First-principles data

[PET-OMAD-S (machine-learned potential)] MgSiN2 (No. 156): atomic volume = 10.9 Å^3/atom
[DFT (PBEsol)] CaMg2Ni3H9 (No. 164): density ρ = 3.970 g/cm^3, average nearest-neighbor distance = 1.813 Å, unit-cell edge length a = 4.743 Å, unit cell dimension c = 5.879 Å, average nearest-neighbor distance around Ca (CN = 12) = 2.381 Å, average nearest-neighbor distance around Mg (CN = 12) = 2.381 Å
[RPBE] Fe, (001)-cut slab, thickness of about 7 Å, with substitution of the outermost Fe by Ti: near-Fermi-level density of states (DOS, window half-width ≈ 0.2 eV) = 1.193 states/eV per atom, near-E_F spin polarization = 14.74 %, maximum local spin moment = 2.779 μB
[DFT (PBEsol)] TiVO4 (Cmmm) (remark: doubtful: it includes the strain energy of another functional's geometry): E_form = -2.86 eV/atom